MACE-MPA-0 (machine-learned potential) gives Ba3CdO4 (space group Pm-3m, no. 221) an arithmetic mean of the Voigt and Reuss shear moduli of 35.25 GPa, an E_Hill of 90.18 GPa, a largest normal-mode wavenumber at the simulation cell's Brillouin-zone center of 241.9 1/cm, a ν (Hill average) of 0.279, a polycrystalline longitudinal sound velocity of 4.348 km s⁻¹ and a speed of sound (shear waves, polycrystal) of 2.406 km s⁻¹.